DFT results

HSE06 predicts that RuRe3W4 (space group Im-3m) has a volume of 15.2 Å3/atom.
r²SCAN gives the (001) surface plane of Rh2CaAs2 (space group I4/mmm) a workfunction of 2.14 eV.
r²SCAN+rVV10 gives InPbTeI (space group R3m) a D_calc of 6.46 g/cm3, an energy relative to competing phases of 36 meV/atom and a cohesive energy of 2.88 eV per atom.
r²SCAN gives HgCs2SiSe4 (space group Fddd) a net spin moment of 0.00 Bohr magnetons per atom.
r²SCAN+U gives LiFe2CrV2O8 (space group P43212) a compression modulus of 179 GPa.
r²SCAN+rVV10 gives SnIn2ZnAs4 (space group I-4) a net spin moment of 0.00 Bohr magnetons per atom.
r²SCAN predicts that KI (space group Cmcm) has a D_calc of 3.28 g/cm3, an energy relative to competing phases of 46 meV/atom and a cohesive energy of 2.72 eV per atom. When KI (NaCl structure, Fm-3m) is measured, the cohesive energy is 2.71 eV per atom. When KI (cubic, Fm-3m) is measured, the density is 3.13 g/cm³ (specific gravity).
r²SCAN, from the optical spectrum gives ordered Na0.5Li0.5Au2 (space group F-43m) a Drude plasma frequency of 5.92 eV.